compound  symmetry  case  method  remark  result
orthorhombic V₂O₅  Pmmn  (100)-oriented surface, d_slab = 5.3 Å  SG4  -  E_vac − E_VBM 8.15 eV
Ag₃ScCa₂  P4/mmm  -  r²SCAN  -  lattice parameter a 3.564 Å; c 10.92 Å
SnZr₂  -  slab cut parallel to the (100) plane, ~8 Å thick, outermost Sn replaced by Al  GGA-PBEsol  -  average nearest-neighbor distance 2.859 Å; geometric thickness (center to center of the outermost atoms) 6.204 Å; distance from a substituted site to the nearest host atom in the film 2.831 Å
Cu₄NiCo  P3m1  -  AM05  -  density of states within about 0.2 eV of the Fermi energy 0.718 states/eV per atom; spin polarization near the Fermi level -53.89 %; maximum local spin moment 1.557 Bohr magnetons
SnPd₄Sc₂Mg  R-3m  neutral vacant Pd site (next to 3 Mg, 6 Pd, 4 Sc and 1 Sn), 32-atom supercell, elemental reference states  HSE  doubtful: it includes the strain energy of another functional's geometry  E_f 2.00 eV
Al₈N₄P₂SbAs  Pm  -  MACE-MPA-0 (machine-learned potential)  -  volume per atom 16.0 A^3/atom
GaAl3N4  I-42m  neutral Al vacancy (site 1 of 2), 40-atom cell, from the pure elements  MACE-MPA-0+D3(BJ) (machine-learned potential)  -  E_f 8.87 eV
1T-PdTe₂  -  Pd-site Ir, 16.7% Ir substitution  optPBE-vdW  -  density of states within about 0.4 eV of the Fermi energy 0.485 states/eV per atom
NiCu2Al  R3m  (11-20) surface, 7.9 Å film  r²SCAN  -  γ_surf 1.65 J m-2
Mn₅Cr  Amm2  -  GGA-PBEsol  -  mass per unit volume 8.616 g cm⁻³; average nearest-neighbor distance 2.434 Å; lattice parameter a 4.012 Å; lattice parameter b 2.452 Å; c 12.80 Å; average distance d_avg from Mn to the 12 nearest atoms 2.455 Å
NiTi₆As₂  -  slab cut parallel to the (10-10) plane, ~12 Å thick, indexed on the ordered crystal's axes, outermost Ti replaced by Zr  HSE  -  net spin moment 0.23 μB per atom
GaBi₃O₆  P2₁/c  (001)-oriented surface, d_slab = 8.1 Å  HISS+SOC  -  EA 2.66 eV
Ni₂CoMoSi₅  Imm2  (010)-oriented surface, d_slab = 3.8 Å  r²SCAN  -  average nearest-neighbor distance 2.257 Å; height difference between the highest and lowest nuclei in the film 2.693 Å; shortest interatomic distance d_min 2.191 Å
SnGe₂STe₂  P3m1  neutral Te-on-S antisite defect, periodic cell with 24 atoms  r²SCAN  -  average outward displacement of the defect's nearest neighbors 0.117 Å; largest displacement of a host atom 0.182 Å
Rh₈RuOs  P2/m  -  r²SCAN  -  average distance d_avg from Ru to the 12 nearest atoms 2.676 Å; average distance d_avg from Os to the 12 nearest atoms 2.674 Å
VTaO₅  Pnma  O-site H (site 1 of 4), 1/20 substitution  r²SCAN  -  lattice parameter a 11.87 Å; lattice parameter b 5.542 Å; c 6.916 Å; mean dopant–neighbour distance over the 2 closest atoms 1.986 Å; volumetric strain based on volume per atom -1.206 %